Simulation summary

Q: What does r2SCAN meta-GGA give for Zr₆PdBi₂ in P31m?
A: The cell length a is 7.954 Å and the c-axis length is 3.740 Å.

Task: estimate the DFT (PBEsol) result for an Al-on-Si substitution (Al_{Si}) (site 4 of 5) in ordered Sn₀.₃₇₅Si₀.₆₂₅ in P3m1 (20% Al).
Answer: N(E) within ~0.4 eV of EF 0.227 states/eV per atom

Task: estimate the r2SCAN meta-GGA result for a FePd₃Cu(110) slab in Cmcm (7.6 Å film).
Answer: surface energy 1.91 J m⁻²

Q: What does r2SCAN meta-GGA give for a BaAs₂P(001) slab in C2/m (13.5 Å film)?
A: The surface energy is 0.66 J m⁻².

Q: What does WC give for F substituting for N in MoN in P63/mmc (1 in 16)?
A: The N(E) within ~0.4 eV of EF is 0.472 states/eV per atom.

Task: estimate the HSE06 hybrid DFT result for WMo3Se4Te4 in Pmm2.
Answer: calculated largest energy gap near the Fermi level 1.216 eV and calculated ε(lowest unoccupied) − ε(highest occupied) 1.216 eV

Q: What does HISS give for Cu3AlS4 in I-42m?
A: The N(E) within ~0.4 eV of EF is 0.500 states/eV per atom.

Q: What does TASK give for the (110) facet of MoO₂ (molybdenum(IV) oxide) in Fm3̄m (8.7 Å film)?
A: The CBM depth below vacuum is 2.97 eV.

Task: estimate the PBEsol0 result for a neutral Sn vacancy defect (Vac_{Sn}) (site 2 of 2) in Zr₂Sn₃Se₁₀ in C2/m (30-atom cell) (remark: doubtful: the cell, or its vacuum, may be too small for this result).
Answer: calculated largest energy gap near the Fermi level 1.965 eV and calculated ε(lowest unoccupied) − ε(highest occupied) 1.965 eV

Task: estimate the optPBE-vdW result for a Zr₆GaBi₂(101̄0) slab in P6̄2m (13.3 Å film).
Answer: N(E) within ~0.2 eV of EF 0.967 states/eV per atom

Q: What does DFT (PBEsol) give for the (11-20) surface of ScZrSnC in P63mc (5.0 Å film)?
A: The electron work function is 3.33 eV.

Task: estimate the DFT (PBEsol) result for a ZrPdAg(110) slab in I4mm (12.3 Å film).
Answer: calculated band gap 0.00 eV

Task: estimate the BLYP result for the (11-20) surface of Pt2Zn4AlSi in P-6m2 (10.4 Å film) (remark: doubtful: it includes the strain energy of another functional's geometry).
Answer: surface energy 0.75 J m⁻²

Q: What does r2SCAN meta-GGA give for a N-on-O substitution (N_{O}) (site 2 of 3) in BaHfAs₂O₈ in C2/m (1 in 24)?
A: The total spin moment ms of the cell is 1 Bohr magnetons.

Task: estimate the PET-OMat-S (machine-learned potential) result for ZrTaCoSi₂ in I4̄m2.
Answer: lowest optical phonon frequency at Γ (imaginary shown as negative) 95.67 cm-1

Q: What does HSE06 hybrid DFT give for a Sc₄Rh₂NiGa(101̄0) slab in R3̄m (6.5 Å film)?
A: The electron work function is 3.31 eV.

Q: What does vdW-DF-cx give for ordered K₁.₅Na₀.₅FeO₄ in P3̄m1?
A: The largest local spin magnetic moment μ_spin is 1.288 Bohr magnetons.

Q: What does DFT-LDA give for a neutral In vacancy defect (Vac_{In}) (site 1 of 2) in ordered In₀.₇₅Ga₀.₂₅Sb in P4̄m2 (32-atom cell, from the pure elements) (remark: doubtful)?
A: The defect formation energy is 1.92 eV.

Task: estimate the r2SCAN meta-GGA result for an As-on-Te substitution (As_{Te}) (site 1 of 5) in Mg₂Cd₄SeTe₅ in P3m1 (1 in 15) (remark: doubtful: the moment doesn't fit the electron count, so bands are partly filled on this k-mesh).
Answer: total spin moment ms of the cell 0.525 Bohr magnetons and largest local spin magnetic moment μ_spin 0.100 Bohr magnetons

Q: What does r2SCAN meta-GGA give for an I-on-S substitution (I_{S}) (site 3 of 3) in enargite-type Cu₃SbS₄ (1 in 16)?
A: The N(E) within ~0.4 eV of EF is 0.321 states/eV per atom.

Task: estimate the PET-MAD-S 1.6 (machine-learned potential) result for a Pb₃CdS₂Se₂(112̄0) slab in R3̄m (10.4 Å film).
Answer: surface energy 0.38 J m⁻²

Task: estimate the HSE06 hybrid DFT result for NaAgCdSe₂ in P3m1.
Answer: calculated band gap 0.81 eV

Task: estimate the r²SCAN+D3(BJ)-ATM result for a BaInTaO₅(110) slab in C2/c (11.0 Å film).
Answer: surface energy 0.92 J m⁻²

Task: estimate the r2SCAN meta-GGA result for a LaAu₂ZnGa₂(112̄0) slab in P3̄m1 (4.4 Å film).
Answer: N(E) within ~0.2 eV of EF 0.621 states/eV per atom

Q: What does DFT (PBEsol) give for a neutral Pd antisite on the Co site (Pd_{Co}) in CoPd₆Zn in P4/mmm (32-atom cell, from the pure elements)?
A: The defect formation energy is -0.27 eV.

Task: estimate the HSE06 hybrid DFT result for a neutral Sc vacancy defect (Vac_{Sc}) (site 3 of 3) in Sc₂GeO₅ in C2/c (48-atom cell).
Answer: calculated ε(lowest unoccupied) − ε(highest occupied) 2.197 eV and largest local spin magnetic moment μ_spin 0.838 Bohr magnetons

Task: estimate the r²SCAN+SOC result for an ordered CdS₀.₂₅Se₀.₇₅(010) slab in C2/m (7.9 Å film) (remark: doubtful: it includes the strain energy of another functional's geometry).
Answer: surface energy 0.57 J m⁻²

Task: estimate the PBEsol+DMFT result for a Zr₂Ti₂CrN₅(110) slab in I4mm (6.6 Å film) (remark: not the ground state).
Answer: maximum long-time d-shell magnetic moment in the paramagnetic phase 3.633 Bohr magnetons and largest instantaneous d-shell magnetic moment 3.790 Bohr magnetons

Task: estimate the r²SCAN+SOC result for Zr₃Sn in Pm3̄m.
Answer: N(E) within ~0.2 eV of EF 1.086 states/eV per atom and Fermi velocity averaged over the Fermi surface 3.019 10⁵ m/s

Q: What does TM give for a Nb-on-vanadium substitution (Nb_{V}) (site 2 of 2) in ordered VW₀.₅Mo₀.₅Si₄ in P2/m (1 in 4)?
A: The N(E) within ~0.4 eV of EF is 0.310 states/eV per atom.

Q: What does r²SCAN+D3(BJ) give for a 2D sheet of Co₂AsTe₂ in P6₃/mmc (4 layers)?
A: The avg. NN distance rNN is 2.456 Å, the geometric thickness (center to center of the outermost atoms) is 30.27 Å and the average interlayer distance d is 8.343 Å.

Task: estimate the PBEsol+SOC result for a Cu-on-Zn substitution (Cu_{Zn}) (site 2 of 2) in ordered Mg₀.₁₂₅Zn₀.₈₇₅O in I4̄m2 (1 in 14).
Answer: total spin moment ms of the cell 0.992 Bohr magnetons, largest local spin magnetic moment μ_spin 0.541 Bohr magnetons and largest magnitude of the atomic orbital moment μL 0.145 Bohr magnetons